DFT results

- silicon tetrahydride in I$\bar{4}$2m: r²SCAN+D3 calculated bandgap energy 6.3 eV